Computed values

Compound  Symmetry  Case  Functional  Remark  Result
(100) rock-salt PbSe surface  -  PbSe-terminated, with PbSe beneath  r²SCAN+rVV10  -  displacement of surface lead atoms away from the middle of the slab -0.09 Å; displacement of surface selenium atoms away from the middle of the slab -0.05 Å
Y2TeSe2  Immm, #71  Te self-interstitial (Te(i)), in the growth that favours it most  r²SCAN+rVV10 with HSE06 band edges  further charges may be stable  defect formation enthalpy with the Fermi energy at midgap 0.20 eV
Zr2Ga3  Fdd2  (111) surface, ending in Ga over Ga and Zr  DFT (r2SCAN)  -  work function φ 4.2 eV
stannite Ag2CdGeSe4  I-42m  Al on Ge's site  r²SCAN+rVV10 with HSE06 band edges  -  (0/-) charge transition level above the VBM 0.05 eV; (0/-) charge transition level below the CBM 0.82 eV